Simulation summary

We ran PBEsol with the coupling to phonons on cubic Ti₂RuIr (Fm3̄m) and found that its Sommerfeld coefficient γ is 24.33 mJ/(mol K²). We ran PBEsol with the coupling to phonons on Ba3Sr (Pm-3m) and found that its Sommerfeld coefficient γ is 30.79 mJ/(mol K²).